Computed values

According to PBEsol at r2SCAN's lattice, a vacancy of O next to interstitial H in rutile GeO2 (P42/mnm) (charge +1, C2v symmetry) (remark: the H fills the vacancy) has a mean H–Ge distance (defect H to 2 Ge neighbours) of 1.857 Å.